Calculated properties

- Ti5TaN6 in C2/m: SevenNet-l3i5 (machine-learned potential) (remark: without LO-TO splitting) highest phonon wavenumber at q = 0 (without LO–TO splitting) 610 1/cm
- trigonal YScSe₂ in P3̄m1, no. 164: PBEsol (remark: without LO-TO splitting) highest phonon wavenumber at q = 0 (without LO–TO splitting) 255 1/cm
- tetragonal Sc₃AuGa₂ in P4/mmm, no. 123: PBEsol (remark: without LO-TO splitting) highest phonon wavenumber at q = 0 (without LO–TO splitting) 238 1/cm
- Mg2In3 in R-3m: PBEsol (remark: without LO-TO splitting) highest phonon wavenumber at q = 0 (without LO–TO splitting) 226 1/cm
- orthorhombic Au₂Ag₃Cu₂ in Cmmm, no. 65: EAM (force field) (remark: without LO-TO splitting) highest phonon wavenumber at q = 0 (without LO–TO splitting) 241 1/cm
- tetragonal Zr₂FePd in P4/mmm, no. 123: PET-OMat-S (machine-learned potential) (remark: doubtful: it relaxed to a cell whose proportions differ from the given one's by over 8%; without LO-TO splitting) highest phonon wavenumber at q = 0 (without LO–TO splitting) 198 1/cm
- monoclinic IrTe₅ in C2/m, no. 12: PBEsol (remark: without LO-TO splitting) highest phonon wavenumber at q = 0 (without LO–TO splitting) 168 1/cm
- tetragonal MoRh₂Al in P4/mmm, no. 123: PBEsol (remark: without LO-TO splitting) highest phonon wavenumber at q = 0 (without LO–TO splitting) 347 1/cm
- monoclinic Sc₂In₃GaN₆ in C2/m, no. 12: PET-OMAD-S (machine-learned potential) (remark: without LO-TO splitting) highest phonon wavenumber at q = 0 (without LO–TO splitting) 565 1/cm
- tetragonal Ni₂AuCu in I4̄m2, no. 119: r2SCAN (remark: doubtful; without LO-TO splitting) highest phonon wavenumber at q = 0 (without LO–TO splitting) 235 1/cm
- rhombohedral Mo₂CoNiSi₂ in R3m, no. 160: PBEsol (remark: without LO-TO splitting) highest phonon wavenumber at q = 0 (without LO–TO splitting) 344 1/cm
- orthorhombic Ag₂SbS₃ in Imm2, no. 44: PBEsol (remark: without LO-TO splitting) highest phonon wavenumber at q = 0 (without LO–TO splitting) 328 1/cm
- hexagonal ZrAuGa in P6₃mc, no. 186: PET-OMat-S (machine-learned potential) (remark: without LO-TO splitting) highest phonon wavenumber at q = 0 (without LO–TO splitting) 203 1/cm
- tetragonal Ba₄Mg₅La in P4/mmm, no. 123: SevenNet-0 (machine-learned potential) (remark: without LO-TO splitting) highest phonon wavenumber at q = 0 (without LO–TO splitting) 146 1/cm
- Sn2Ge3C in Imm2: LDA (remark: without LO-TO splitting) highest phonon wavenumber at q = 0 (without LO–TO splitting) 642 1/cm
- MgCdZnS3 in Imm2: PET-OMat-S+D3(BJ) (machine-learned potential) (remark: without LO-TO splitting) highest phonon wavenumber at q = 0 (without LO–TO splitting) 374 1/cm
- monoclinic FeCo₂Pt₅Ni₂ in P2/m, no. 10: r2SCAN (remark: without LO-TO splitting) highest phonon wavenumber at q = 0 (without LO–TO splitting) 249 1/cm
- tetragonal Ag₄Zn₅Al in P4/mmm, no. 123: PBEsol (remark: without LO-TO splitting) highest phonon wavenumber at q = 0 (without LO–TO splitting) 230 1/cm
- tetragonal Ca₄In₂O in I4₁/amd, no. 141: SevenNet-0 (machine-learned potential) (remark: doubtful: it relaxed to a cell whose proportions differ from the given one's by over 8%; without LO-TO splitting) highest phonon wavenumber at q = 0 (without LO–TO splitting) 302 1/cm
- trigonal TiPd₇Cu₄ in P3̄m1, no. 164: MACE-MPA-0 (machine-learned potential) (remark: without LO-TO splitting) highest phonon wavenumber at q = 0 (without LO–TO splitting) 234 1/cm
- tetragonal Mg₈Bi in I4/mmm, no. 139: PET-OMat-S (machine-learned potential) (remark: without LO-TO splitting) highest phonon wavenumber at q = 0 (without LO–TO splitting) 230 1/cm
- monoclinic Ti₆RhNi₅ in C2/m, no. 12: MACE-MPA-0 (machine-learned potential) (remark: without LO-TO splitting) highest phonon wavenumber at q = 0 (without LO–TO splitting) 277 1/cm
- rhombohedral Pt₂PdIn₄ in R3̄m, no. 166: PET-OMAD-S (machine-learned potential) (remark: without LO-TO splitting) highest phonon wavenumber at q = 0 (without LO–TO splitting) 178 1/cm
- rhombohedral Zr₂PS₂ in R3̄m, no. 166: BEEF-vdW (remark: without LO-TO splitting) highest phonon wavenumber at q = 0 (without LO–TO splitting) 379 1/cm